Calculated properties

According to HSE06, InGa₃PAs₃(010) [P1] (8.1 Å slab) has an electron affinity of 3.72 eV.
According to r2SCAN+D3(BJ)-ATM, ordered InP₀.₈Sb₀.₂(010) [Cm] (6.4 Å slab) has an electron affinity of 4.47 eV.
At the HSE06@PBE level, In₂AlSb₃(010) [Imm2] (20.3 Å slab) shows an electron affinity of 3.69 eV.
At the r²SCAN level, ordered CdS₀.₅Te₀.₅(100) [Pmn2₁] (6.5 Å slab) shows an electron affinity of 3.77 eV.
According to PBEsol, the (010) surface of B3PAsSb [Cm] (3.4 Å film) has an electron affinity of 4.31 eV.
According to SOGGA, BeZn₂STe₂(101̄0) [P6₃mc] (10.4 Å slab) has an electron affinity of 3.55 eV.
According to PBEsol, ordered CuTe₀.₅Se₁.₅(010) [Cc] (5.7 Å slab) has an electron affinity of 4.53 eV.
According to LDA, a sheet of BSe [Fmm2] (1 layer) has an electron affinity of 3.30 eV.